Simulation summary

harmonic transition-state theory on rev-vdW-DF2 gives the reaction SiI4* → SiI3* + I* on Si-terminated NiSi2(111) (remark: this method missed its lab check on barriers) a 300 °C reverse rate constant per site at unit coverages, log10(k/s⁻¹) of 2.1 and a log10 of the reaction probability per gas-surface collision at 300 °C of 0.0.
r2SCAN on HSE06 geometries predicts that a complex of C substituting for O and Ga substituting for Si (C_O–Ga_Si) in alpha-quartz SiO2 in P3221 (charge -1, spin 1, about C1 symmetry, nucleus: Ga with 3 O at 1.81 to 1.82 Å and 1 C at 1.89 Å, part of the defect, 1.89 Å from the atom with the most spin) (remark: the isotropic part lacks core polarization; in a test radical the isotropic part was over 25% off the all-electron value) has a ⁶⁹Ga isotropic hyperfine coupling of -121 MHz and a b(⁶⁹Ga) (axial hf term, A∥ = a + 2b) of -5.14 MHz.
r2SCAN+rVV10 gives SeEt2 adsorbed on bare Cu(111) (molecular adsorbate, areal density 1.14 nm⁻²) an energy cost of deforming the surface to its adsorbed geometry of 0.06 eV, an adsorbate strain energy (distortion/interaction analysis) of 0.07 eV, an E_int between the deformed adsorbate and surface of -1.39 eV and a nonlocal vdW term of the adsorption energy of -0.51 eV.
rev-vdW-DF2//r2SCAN+rVV10 predicts that the reaction [C2H5O]* + MoO2Cl2 → Cl* + [C2H5O]MoO2Cl at a full inhibitor layer of ethanol (bound by EtOH → C2H5O* + ½ H2; 5.7 per nm²) on clean ruthenium (0001) surface (1.57 nm² supercell) (remark: not checked against measurements) has a ΔE, separated reactants → adsorbed products of -0.92 eV and a ΔE, separated reactants → separated products of -0.10 eV.
DFT (r2SCAN) predicts that an O atom (bonded to 1 In, 1 Ga and 1 Zn; 2.70 Å from the defect) at interstitial H (charge -1; as a hydroxyl; nearest metals Ga at 2.4 Å, In at 2.5 Å, Zn at 2.5 Å, In at 2.8 Å and In at 2.8 Å) in a-InGaZnO4 obtained at a quenching rate of 270 K ps⁻¹ (remark: not checked against measurements; a learned potential made the glass; metals trap two of the electrons, and in HSE06 such forms are almost never as stable as charge +1; includes a lasting rearrangement of the glass; without the cell's charged background, about 0.2 eV higher per unit of positive charge; with the core hole its sign may differ) has an initial-state O 1s binding energy relative to the average for oxygen in the defect-free film of -0.15 eV and an initial-state O 1s core-level binding energy shift relative to the same atom in the defect-free structure of -0.12 eV.
B2GP-PLYP-D3(BJ)//ωB97X-D3(BJ) predicts that the gas-phase dissociative ionization e⁻ + TaCl3(OMe) → TaCl2(OMe) + Cl⁺ + 2 e⁻ (remark: not checked against measurements) has a thermochemical reaction threshold ΔE(0 K) of 17.20 eV.
B2GP-PLYP-D3(BJ)//ωB97X-D3(BJ) predicts that the gas-phase dissociative ionization e⁻ + CClBr3 → CBr3 + Cl⁺ + 2 e⁻ (remark: this method's mean absolute error is over its lab check's limit) has a thermochemical reaction threshold ΔE(0 K) of 15.73 eV.
B3LYP-D4/C-PCM predicts that the second transition state in the aqueous cleavage of the Si-O bond of Si(OH)3-OSn(OH)3 (a cluster model of a silicate of Sn) by acid hydrolysis with H3O⁺ (3 further explicit waters, etchant at 1 mol/L, associative path; at this point: H transfer) has a Si–O_LG distance (LG: leaving group) of 1.751 angstrom and a modulus of the imaginary frequency ωi of 583 cm-1.
rev-vdW-DF2 gives SiCl(CH3)3(ads) → Si(CH3)3(ads) + Cl(ads) on the W(110) surface (remark: this method missed its lab check) an activation barrier relative to the adsorbed reactant of 0.44 eV and an ETS − E(gas-phase reactant) of -0.22 eV.
r2SCAN+rVV10 predicts that the reaction Ga-O + H2O → Ga-OH + H-O of one molecule with one Ga-O bond in amorphous Ga2O3 (at one 1.82 Å bond picked as typical, with the attacked Ga bonded to 4 O, and the leaving O to 3 Ga at angles of 119° and 133° to the bond) (remark: this method missed its lab check on reaction energies; a learned potential made the glass; other bonds change too; the search is unsure in glasses with a metal; the attacked bond doesn't fully break) has a product-state energy with the free molecule plus empty glass as the zero of energy (negative = more stable) of -0.35 eV.
vdW-DF2 predicts that NH2 adsorbed on TiN(111), with a full layer of O in the places of the next N, and H on one O in three (coverage 1.08 per nm², intact) (remark: an idealized termination; at best metastable, as a reacted form is lower in r2SCAN+rVV10; a bond of the surface opens) has a d_min(N_ads-Ti_surf) of 1.93 angstrom.
DFT (LDA) gives Sb-doped polar orthorhombic Hf0.5Zr0.5O2 (Pca2₁) with Sb on 18.8% of cation sites and charge-compensating vacancies on 4.69% of O sites (at zero stress, single quasirandom Hf13Zr13Sb6O61 supercell without domain walls, tensor axes: 1 long axis, 3 along P (P = 0 in fluorite)) (remark: not checked against measurements) a C44 of 77 GPa, a C55 of 65 GPa and a C66 of 99 GPa.
RPBE-D3//r2SCAN+rVV10 gives SiMe2(NMe2)2 adsorbed on hydroxylated hexagonal La2O3(0001), with 10.0 OH per nm² (coverage 0.83 per nm², intact) (remark: not checked against measurements; one of several forms of this termination; the surface is metastable, as it has a lower form) an electronic adsorption energy ΔE_ads, exothermic negative of -1.01 eV.
r2SCAN on r2SCAN+rVV10 geometries predicts that an O atom (in CHO2; bonded to C, and to Ta of the surface; one of 2 alike) of reacted HCOOH (split into CHO2 (on Ta) and H (on N)) on distorted cubic TaN(100) without adsorbates (adsorption density 0.65 nm⁻²) (remark: the thin slab distorts; the surface is metastable, as it has a lower form; other products may be lower) has a net Bader charge of the oxygen atom in the ground state of -1.24 e, a Bader charge of O with the core hole (hole charge included) of -0.76 e and an adsorbate's uptake of Bader electrons in response to core ionisation (overstates the charge transfer) of 0.70.
r2SCAN-D4//ωB97X-D3(BJ) gives the gas-phase ion-pair formation e⁻ + SiMe3(SMe) → SiMe2(SMe)⁺ + CH3⁻ + e⁻ (remark: not checked against measurements) a thermochemical reaction threshold ΔE(0 K) of 9.75 eV.
DFT (r2SCAN) predicts that an O atom (neighbours Ga at 1.82 Å (which has 3 O), Ga at 1.89 Å (4 O), Zn at 1.93 Å (3 O); 2.92 Å from the defect) at an O vacancy (charge +2; the missing O was bonded to 2 Ga and 2 Zn; nearest metals Ga at 2.5 Å, Zn at 2.6 Å, Zn at 3.0 Å, Ga at 3.1 Å and Zn at 3.1 Å) in amorphous GaZnO_x (Ga/Zn = 1/1) (remark: such values missed their lab check; a learned potential made the glass) has a ¹⁷O quadrupolar coupling constant C_Q of 6.68 MHz and a quadrupolar asymmetry parameter ηQ of 0.13.
r2SCAN+rVV10//rev-vdW-DF2 gives the net ALD reaction RhF6(g) + 3/2 CH3OH(g) → Rh(s) + 6 HF(g) + 3/2 CO(g) (remark: this method missed its lab check, putting depositions too far uphill) an electronic energy change of the reaction, ΔE of -4.61 eV, a reaction Gibbs energy at 200 °C with all gaseous species at partial pressures of 1 bar of -8.25 eV, a reaction Gibbs energy at 300 °C with all gaseous species at partial pressures of 1 bar of -8.95 eV and a reaction Gibbs energy at 400 °C with all gaseous species at partial pressures of 1 bar of -9.64 eV.
ωB97M-V//ωB97X-D3(BJ) gives gaseous Ta(NtBu)H (name: (tert-butylimido)hydridotantalum) a Ta 5d weight in the excess-electron MO of the relaxed anion of 85 %, a Ta 6s weight in the excess-electron MO of the relaxed anion of 12 % and a r_rms (added-electron orbital, anion at its optimized geometry) of 1.5 angstrom.
rev-vdW-DF2 gives the reaction Mo((CH3)3CN)(N(CH3)2)* → Mo(N(CH3)2)* + (CH3)3CN* on Si-terminated hexagonal MoSi2(10-11) (remark: the saddle has no imaginary mode on a rigid slab) a r(Mo···N) of the scissile bond in the transition structure of 3.04 angstrom, a Bader charge on the adsorbate in the transition state (net) of -1.12 e and a zero-point energy correction to the forward activation energy of -0.04 eV.
ωB97M-V//ωB97X-D3(BJ) predicts that the gas-phase DI channel e⁻ + CoOCl2 → 2e⁻ + CoCl2⁺ + O (remark: not checked against measurements; unsure, as CCSD(T) disagrees) has a thermochemical reaction threshold ΔE(0 K) of 12.11 eV.
PBEsol ΔSCF on HSE06 geometries gives an O atom (bonded to 3 Al at 1.77 to 1.80 Å; 2.7 Å from the defect's centre; 1.5 Å into the amorphous Al2O3 from the interface) at an O vacancy with added N (charge +1; 0.1 Å into the amorphous InGaZnO4 from the interface) in a stack of amorphous Al2O3 film on amorphous InGaZnO4 (remark: atoms' shifts narrowly missed their lab check; one small model of the interface; includes a wider rearrangement of the stack; the band offset between the layers probably has the wrong sign) a ΔEB(O 1s) referenced to the average line position inside the a-InGaZnO4 layer without the defect of 1.72 eV, an initial-state (IS) core-level shift ΔEIS of O 1s, with the mean binding energy inside the defect-free amorphous InGaZnO4 taken as zero of 0.33 eV and an O 1s final-state shift, referenced to the mean peak position in the interior of the pristine amorphous InGaZnO4 of 1.39 eV.
DFT (LDA) predicts that a (001)-oriented TiO2/SiO2 superlattice in the rutile structure (alternating blocks of 2 and 2 cation planes, no applied stress, P-421m, directions indexed on the ideal rutile cell, taking a ≤ b) (remark: not checked against measurements; functionals disagree on whether it's polar; undoped rutile TiO2 comes out much too soft) has a point-charge polarization with formal ionic charges of 0.0 μC cm⁻².
RPBE//rev-vdW-DF2 predicts that the bond scission of adsorbed COOH that gives CO* and OH* on the Al-terminated (100) surface of RuAl has an activation barrier relative to the adsorbed reactant of 0.84 eV.
LAK with a full core hole on r2SCAN geometries predicts that an O atom (neighbours Zn at 1.91 Å (which has 4 O), In at 2.12 Å (6 O), In at 2.22 Å (6 O), In at 2.51 Å (6 O)) in amorphous In-Ga-Zn oxide (In:Ga:Zn = 5:1:6) (defect-free, quenched sample 3, rearranged to a lower form, 1 eV broadening, energy scale calibrated to ZnO's measured peak) (remark: such values missed their lab check; a learned potential made the glass) has an O K-edge absorption onset at a cross section of 0.25 Mb of 531.67 eV, a centroid energy of the O K-edge absorption spectrum between 528 and 548 eV of 538.11 eV, an O K-edge NEXAFS peak position (1st of 4) of 533.4 eV, a hν at the 2nd of 4 O K-edge absorption maxima of 537.6 eV, an O K-edge photoabsorption peak location (no. 3 of 4) of 539.0 eV and a X-ray absorption peak energy Ep (O K edge, 4th of 4 peaks) of 545.3 eV.